Simulation summary

[rev-vdW-DF2] splitting of surface-bound Mo(N(CH₃)₂)4 into the adsorbates Mo(CH₃NCH₂)(N(CH₃)₂)3 and H on the (110) face of molybdenum carrying 11.4 preadsorbed oxygen atoms per nm², supercell area of 1.75 nm² (remark: this method missed its lab check on clean surfaces' barriers; the layer has a lower arrangement that the search missed; any barrier to entering the layer is left out): energy of the transition state relative to the gas-phase reactant = -1.54 eV
[optB88-vdW//rev-vdW-DF2] surface reaction RuO₂_ads → RuO_ads + O_ads on Ru(0001) with 5.9 × 10¹⁴ cm⁻² of preadsorbed N, supercell area of 1.02 nm² (remark: the same calculation in rev-vdW-DF2 missed its lab check on clean surfaces' barriers; any barrier to entering the layer is left out): energy of the transition state relative to the gas-phase reactant = -3.53 eV
[r2SCAN+rVV10//rev-vdW-DF2] bond-breaking step CH₃OH* → CH₂OH* + hydrogen adatom on rhodium (111) with a preadsorbed CO density of 6.0 nm⁻², supercell area of 1.01 nm² (remark: the same calculation in rev-vdW-DF2 missed its lab check on clean surfaces' barriers; any barrier to entering the layer is left out; the slab's lower magnetic state isn't used): energy of the transition state relative to the gas-phase reactant = -0.59 eV
[RPBE//rev-vdW-DF2] bond scission of adsorbed AlH₂Cl that gives AlHCl* and H* on iridium (111): energy of the transition state relative to the gas-phase reactant = -3.30 eV
[optB88-vdW//rev-vdW-DF2] reaction Cu(acac)2* → Cu(acac)* + acac* on Al-terminated θ-CuAl2(001) precovered with 10.9 O per nm², 1.83 nm² cell, acac: acetylacetonate (remark: the same calculation in rev-vdW-DF2 missed its lab check on clean surfaces' barriers; the layer has a lower arrangement that the search missed; the surface itself rearranges; counts from the reactant's rearranged layer; the top may be too high, as its layer is in a higher form than the reactant's; only an estimate, as no saddle converged; further bonds break past the saddle; the top lies below the separated reactants or products): energy of the transition state relative to the gas-phase reactant = -4.75 eV
[optB88-vdW//rev-vdW-DF2] TiSi₂(131) surface step SiClI₃(ad) → SiI₃(ad) + Cl(ad) (Strukturbericht C54, Si/Ti-terminated, cell edges a < b < c) (remark: the same calculation in rev-vdW-DF2 missed its lab check; it probably has a faster way to split; only an estimate, as no saddle converged; a reactant or product has no intact minimum): energy of the transition state relative to the gas-phase reactant = -2.60 eV
[r2SCAN+rVV10//rev-vdW-DF2] surface reaction SiH₄(ad) → SiH₃(ad) + H(ad) on the Si termination of tetragonal MoSi₂(112) in the presence of preadsorbed Si (16.9 atoms per nm²), supercell area of 1.24 nm² (remark: the same calculation in rev-vdW-DF2 missed its lab check on clean surfaces' barriers; the layer has a lower arrangement that the search missed; the surface itself rearranges; counts from the reactant's rearranged layer): energy of the transition state relative to the gas-phase reactant = 0.16 eV